BaSr3Sn2S8 in C2, #5 by BEEF-vdW → atomic volume 30 Å^3/atom
Ta2NbRu6Pt3 in C2/m by MACE-MPA-0 (machine-learned potential) → atomic volume 15 Å^3/atom
Pb5CdSe3Te3 in P3m1, #156 by r2SCAN meta-GGA → atomic volume 31 Å^3/atom
Ni4HgSb in C2/m, #12 by r2SCAN+rVV10 → atomic volume 13 Å^3/atom
RbKAu2C4 in I4/mmm, #139 by r2SCAN meta-GGA → atomic volume 25 Å^3/atom
MoNiGa in Imma by PET-OMat-S (machine-learned potential) → atomic volume 13 Å^3/atom
TlP in I4/m, #87, P = 1 GPa by SOGGA → atomic volume 24 Å^3/atom
ordered Sc0.4Al0.6N in Imm2, #44 by r2SCAN meta-GGA → atomic volume 12 Å^3/atom